When the gas-phase protolysis Sc(CH3O)2Cl + CH3OH → Sc(CH3O)3 + HCl is calculated with collision-limit rate theory on ωB97M-V//ωB97X-D3(BJ) (remark: this method missed its lab check on rates; no saddle was found, and the real rate may be far lower), the log10 P_rxn per collision (upper limit, 100 °C, high-P limit) is -6.9, the log10 P_rxn per collision (upper limit, 200 °C, high-P limit) is -5.6, the log10 P_rxn per collision (upper limit, 300 °C, high-P limit) is -4.8 and the log10 P_rxn per collision (upper limit, 400 °C, high-P limit) is -4.2.